crystal & symmetry & functional & upper limit of the phonon spectrum [1/cm] & highest Γ-point LO phonon wavenumber [1/cm] & average phonon frequency [1/cm] & Debye temperature from the mean phonon frequency [K] & largest gap in the vibrational density of states (VDOS) [1/cm] & zero-point energy [meV/atom] \\
\hline
Ca$_2$Pt$_3$O$_8$ & R$\bar{3}$m, #166 & DFT-r2SCAN & 662 & 661 & 383 & 734 & 9 & 71.2 \\